Simulation summary

Crystal  Space group  Method  Remark  Result
Pu5Ru3  I4/mcm, No. 140  DFT (r2SCAN)  -  ⟨V_Bader⟩(Pu) 21.3 Å³; ⟨V_Bader⟩(Ru) 22.9 Å³
Na3CrO4  P21, No. 4  r²SCAN+U  -  fully spin-polarised energy range at the top of the valence band 2.44 eV; opposite-spin conduction band edge above the CBM 0.86 eV
Sr2PdAg2  C2/m, No. 12  DFT (r2SCAN)  -  formation enthalpy -0.38 eV per atom
CuNi2F6  P42/mnm  r²SCAN+U  elastically unstable  11 component of the elastic stiffness tensor in Voigt notation 119 GPa; 12 component of the elastic stiffness tensor in Voigt notation 97.3 GPa; 13 component of the elastic stiffness tensor in Voigt notation 103 GPa; 33 component of the elastic stiffness tensor in Voigt notation 207 GPa; 44 component of the elastic stiffness tensor in Voigt notation -27.6 GPa; 66 component of the elastic stiffness tensor in Voigt notation 103 GPa
LaRh2Sn2  I4/mmm, No. 139  DFT (r2SCAN)  -  absorption cross section per unit volume of a small sphere in water from 400 to 700 nm 19 μm²/μm³; absorption cross section per unit volume of a small sphere in water from 700 to 1350 nm 7.4 μm²/μm³
NaCe3Se4  Pm-3m  r²SCAN+rVV10  -  density of states at the Fermi energy 0.43 per eV per atom
CsNiPaSe3  P21/m  r²SCAN+rVV10  -  V/N 29.0 Å^3/atom
WPt2  Immm, No. 71  DFT (r2SCAN)  -  ⟨V_Bader⟩(W) 13.0 Å³; ⟨V_Bader⟩(Pt) 16.3 Å³
VW2Mo3  Cmmm  DFT (r2SCAN)  -  calculated band-gap energy 0.00 eV
LiRaFeF6  P312, No. 149  r²SCAN+U  -  mean atoms-in-molecules (AIM) charge on Li 0.92 e; mean atoms-in-molecules (AIM) charge on Ra 1.81 e; mean atoms-in-molecules (AIM) charge on Fe 2.13 e; mean atoms-in-molecules (AIM) charge on F -0.81 e
SrBi3  Pm-3m  r²SCAN+rVV10  metallic, and in good metals electrons carry most of the heat  κ_e at 300 K (Wiedemann–Franz, r2SCAN) 17 W m-1 K-1; Pugh's ratio B/G 3.38; longitudinal sound velocity 2.68 km s⁻¹; shear wave velocity 1.24 km s⁻¹; average sound velocity 1.39 km s⁻¹; characteristic Debye temperature Θ 131 K; minimum lattice thermal conductivity κ_min 0.29 W m-1 K-1
Ag12Zn3Al  P4/mmm, No. 123  DFT (r2SCAN)  -  V/N 16.5 Å^3/atom